[rev-vdW-DF2] adsorbed Mo(CO) on β-phase Mo2N(001) with a mixed Mo–N termination: shortest Mo-N distance (adsorbate Mo, surface N) = 2.13 Å, minimum Mo(ads)-Mo(surf) bond distance = 2.34 Å, shortest C-Mo distance (adsorbate C, surface Mo) = 2.61 Å, shortest O-Mo distance (adsorbate O, surface Mo) = 2.19 Å, Mo-C bond length of the adsorbed species = 1.92 Å, C-O bond length of the adsorbed species = 1.23 Å